Simulation summary

| Crystal | Space group | Theory | Remark | Calculated onset above band gap [eV] | Onset of direct absorption at 10 per μm [eV] | Direct absorption at 589 nm [per μm] | Efficiency of an ideal solar cell 0.5 μm thick by direct absorption [%] |
|---|---|---|---|---|---|---|---|
| ZnBi2Cs2Se5 | Pnma | r2SCAN shifted to the HSE06 gap+SOC | - | 0.08 | 2.01 | 13 | 29.3 |
| SnCuNd3S7 | P6_3 | r2SCAN shifted to the HSE06 gap | 4f levels left out | 0.18 | 3.25 | 0.00 | 5.3 |